Computed values

## diamond cubic Si, W_Si, charge 0, spin 1, about Td symmetry, nucleus: Si with 4 Si at 2.36 Å, 3.88 Å from the atom with the most spin, mean of 12 alike
DD-PBE0 on HSE06 geometries results
remark: the isotropic part lacks core polarization
Fermi-contact hyperfine coupling a for silicon-29: -18.8 MHz
b(²⁹Si) (A∥ = a + 2b): -1.17 MHz